Calculations on ordered Sr$_{0.5}$Ca$_{0.5}$Te$_{2}$ (space group No. 125) with r²SCAN yield a lattice parameter along the a axis of 6.975 Å and a unit cell dimension c of 8.248 Å.

With SevenNet-l3i5+D3(BJ) (machine-learned potential), we obtain for neutral Va$_{\mathrm{N}}$ (site 3 of 8) in Al$_{3}$GaIn$_{4}$N$_{8}$ (space group No. 8) (32-atom cell, from the pure elements) a ΔE$_{f}$ of 4.4 eV.

Calculations on Pd$_{\mathrm{Pt}}$ (next to 3 Ge, 5 Pt and 2 Si) in ordered Pt$_{3}$Ge$_{1.5}$Si$_{0.5}$ (space group No. 12) (1 in 18) with r²SCAN yield a substitution energy E$_{sub}$ of -0.1 eV.

With PBEsol+DMFT, we obtain for Ga$_{2}$Ir$_{4}$TiHf (space group No. 65) a calculated band-gap energy of 0.0 eV.

Calculations on ZrScSi(100) surface (space group No. 129) (8.0 Å film) with HSE (remark: doubtful: it includes the strain energy of another functional's geometry) yield an E$_{surf}$ of 1.7 J m⁻².

Calculations on Sc$_{2}$SSe$_{2}$ (space group No. 71) with r²SCAN yield a ΔE$_{f}$ of -2.0 eV per atom.

Calculations on the (110) surface of MgScRhPd (space group F-43m) (8.9 Å film) with GGA-PBEsol yield an E$_{surf}$ of 1.5 J m⁻².

Calculations on neutral Ni$_{\mathrm{La}}$ in NiLa$_{2}$GeO$_{6}$ (space group No. 12) (30-atom cell, from the pure elements) with HSE (remark: not the ground state; doubtful: it includes the strain energy of another functional's geometry) yield a ΔE$_{f}$ of 7.8 eV.

Calculations on V$_{3}$Te$_{2}$ (space group No. 69) with r2SCAN+D3(BJ) yield an electronic density of states near the Fermi level (within about 0.4 eV) of 0.684 states/eV per atom.

With GGA-PBEsol, we obtain for a neutral Pd vacancy in ScPdAuAg (space group I-4m2) (32-atom cell, from the pure elements) a ΔE$_{f}$ of 2.0 eV.

With r²SCAN, we obtain for MnCoPdNi (space group P42/mmc) an electronic density of states near the Fermi level (within about 0.4 eV) of 0.570 states/eV per atom, a degree of spin polarisation around E$_{F}$ of -49.34 % and a largest on-site spin moment of 3.880 μ_B.

Calculations on the (010) surface of Na2PtS2 (space group Immm) (6.6 Å film) with HSE yield a calculated lowest direct band-gap energy E$_{dir}$ of 2.960 eV.

With BLYP, we obtain for La$_{2}$UO$_{6}$(11-20) surface (space group No. 164) (3.9 Å film) a calculated lowest direct band-gap energy E$_{dir}$ of 1.875 eV.

Calculations on neutral Va$_{\mathrm{Ti}}$ (site 2 of 3) in Ti$_{5}$C$_{3}$P$_{2}$ (space group No. 166) (40-atom cell, from the pure elements) with r²SCAN yield a ΔE$_{f}$ of 5.7 eV.

Calculations on Ga$_{5}$CuCo$_{4}$ (space group No. 123) with r²SCAN yield an electronic density of states near the Fermi level (within about 0.2 eV) of 0.412 states/eV per atom, a degree of spin polarisation around E$_{F}$ of 13.64 % and a largest on-site spin moment of 0.702 μ_B.

With HSE, we obtain for AuIr$_{2}$Y$_{3}$Mg$_{3}$(10-10) surface (space group No. 189) (12.7 Å film) a calculated band-gap energy of 0.0 eV.